With ωB97X-D3(BJ), we obtain for an intermediate in the gas-phase exchange of ligands between IrCl₃ and SiH(CH₃)₃ to give IrHCl₂ and SiCl(CH₃)₃ (triplet, whose only reacting bonds are the old Ir-Cl and the new Ir-H) a d(Si–Cl) for the bond formed by the reaction of 3.32 Å and a Mayer bond index of the Si-Cl bond that the reaction creates of 0.07.
Calculations on the transition structure for gas-phase ligand exchange, Nb(CH₃)₃Cl₂ + SiH₃N(CH₃)₂ → Nb(N(CH₃)₂)(CH₃)₃Cl + SiH₃Cl (singlet path) with ωB97X-D3(BJ) yield a r_Si–Cl (forming bond) of 2.13 Å and a forming-bond Si-Cl Mayer BO of 0.89.